Calculated properties

We ran vdW-DF2 on orthorhombic antiperovskite Ca3OSi (Pnma) (under uniaxial strain of -2.25% in the [100] direction, other dimensions fixed) and found that its strain-induced change in total energy is 4.033 meV atom⁻¹ and its axial stress under uniaxial loading (tensile positive) is -2.638 GPa.
We ran PBEsol on BaCuO6Se (P312) and found that its density of states within about 0.2 eV of the Fermi energy is 0.561 states/eV per atom.
We ran GW (G0W0@PBE) on ZnAl2SnN4 (Pm) (+2% biaxial strain in the (001) plane) and found that its calculated energy band gap is 1.75 eV.
We ran HSE06 on Al5Co6Ga3 (Pm) (Pm site ordering, fraction of unlike pairs = 75%) and found that its calculated energy band gap is 0.00 eV.
We ran BEEF-vdW on SrPd4O8 (R-3m) and found that its cell volume per atom is 15.7 Å^3/atom.
When O7Sc2Zr2 (Fd-3m) is calculated with r2SCAN, the calculated direct band gap is 2.377 eV.
When CrLaS3 (R-3) is calculated with r2SCAN+rVV10, the calculated energy band gap is 0.72 eV.
We ran PBEsol on CrN4NbV2 (R3m) and found that its ΔEf is -1.02 eV per atom.
When SrLi4Ge3 (P4/mmm) is calculated with HSE12s+SOC, the cell volume per atom is 21.1 Å^3/atom.
When PtSi3Sr (I4mm) is calculated with LDA (remark: doubtful: it includes the strain energy of another functional's geometry), the ΔEf is -0.74 eV per atom.
When AuIrMg4Rh2 (R-3m) is calculated with SevenNet-0 (machine-learned potential), the elastic stiffness coefficient c44 is 24.81 GPa, the ν (Hill average) is 0.391, the aggregate compressional wave velocity VP is 4.045 km s⁻¹, the transverse acoustic velocity vT in polycrystalline form is 1.713 km s⁻¹ and the Debye temperature from elastic constants is 230.3 K.
We ran HSE06+BSE on C5H5FBrN (P21/m) and found that its EB of the lowest-lying direct exciton is 1.077 eV and its excitation energy of the lowest-lying bright excitonic state is 2.560 eV.
When FeGaMnV (F-43m) (under uniaxial strain of +3.6% in the [111] direction, other dimensions fixed) is calculated with PET-OMat-S (machine-learned potential), the strain-induced change in total energy is 15.39 meV atom⁻¹ and the axial stress under uniaxial loading (tensile positive) is 10.90 GPa.
When CuVF6 (R-3) is calculated with PBEsol, the bulk modulus is 27 GPa.
When InScTe2 (P-3m1) is calculated with SCAN, the density of states within about 0.2 eV of the Fermi energy is 0.118 states/eV per atom.
When Al2BiLaO6 (P-3m1) is calculated with MACE-MPA-0 (machine-learned potential), the elastic stiffness coefficient c11 is 112.6 GPa, the elastic stiffness coefficient c12 is 171.7 GPa, the elastic stiffness coefficient c13 is 140.2 GPa, the elastic stiffness coefficient c33 is 279.6 GPa and the elastic stiffness coefficient c44 is 106.1 GPa.